MoPt3 in Pm-3m, (001) biaxial strain, ε = -1.5%
functional: DFT (PBEsol)
density: 18.99 g/cm³
mean distance to the nearest neighbour: 2.732 Å
shortest distance from Pt to its first shell of neighbours: 2.732 Å
longest distance from Pt to its first shell of neighbours: 2.777 Å
strain normal to the (001) plane: 1.752 %

La3Cu in Pnma, (001) biaxial strain, ε = +1.5%
functional: DFT (PBEsol)
density of states within about 0.4 eV of the Fermi level: 1.330 states/eV per atom
energy relative to the unstrained cell: 2.296 meV/atom
mean in-plane stress, positive in tension: 0.861 GPa

BaAgPSe4 in I-4
functional: SevenNet-0 (machine-learned potential)
volume: 33.2 Å³/atom

Ca2Ru2O7 in Fd-3m
functional: SCAN
remark: doubtful: it includes the strain energy of another functional's geometry
formation energy: -1.96 eV/atom

Hf2SSeTe2 in Pmm2
functional: WC
remark: doubtful: it includes the strain energy of another functional's geometry
formation energy: -0.93 eV/atom

Ag2Sb2MnS6 in C2/m
functional: r2SCAN+rVV10
density of states within about 0.4 eV of the Fermi level: 0.352 states/eV per atom
spin polarisation near the Fermi level: 30.17 %
largest spin moment on one atom: 4.327 μB

AgSbS16F6 in C2/c, at 1 GPa
functional: r2SCAN+D3(BJ)-ATM
remark: doubtful
electron effective mass: 1.82 m_e

CrPt4Ni3 in I4/mmm
functional: hybrid DFT (HSE06)
density of states within about 0.2 eV of the Fermi level: 0.394 states/eV per atom
spin polarisation near the Fermi level: -43.55 %
largest spin moment on one atom: 3.005 μB

Sc2CoIn8 in P4/mmm
functional: rVV10
remark: doubtful: it includes the strain energy of another functional's geometry
formation energy: -0.17 eV/atom

L12 Pt3Ga in Pm-3m, shear strain of +6.75% between the [110] and [001] directions
functional: mBEEF
density of states within about 0.2 eV of the Fermi level: 0.546 states/eV per atom
mean Fermi velocity: 3.769 10⁵ m/s
energy relative to the unstrained cell: 25.70 meV/atom
shear stress: 8.327 GPa

Sr6AsP2At3 in C2/m, C2/m configuration, 67% heteroatomic pairs
functional: hybrid DFT (HSE06)
lattice constant a: 7.935 Å
lattice constant b: 13.74 Å
lattice constant c: 8.449 Å
density: 4.905 g/cm³
mean distance to the nearest neighbour: 3.182 Å

WFeIr2 in P4/mmm
functional: MACE-MPA-0 (machine-learned potential)
formation energy: -0.20 eV/atom